Simulation summary

## Na2(HPO3F)2·5H2O in C2/c
r2SCAN+rVV10 results
field gradient Vzz (Na): 0.46 ×10²¹ V/m²
field gradient's asymmetry (Na): 0.66
quadrupole coupling size (Na): 1.17 MHz
highest NQR line (Na): 0.625 MHz
field gradient Vzz (P): 6.86 ×10²¹ V/m²
field gradient's asymmetry (P): 0.87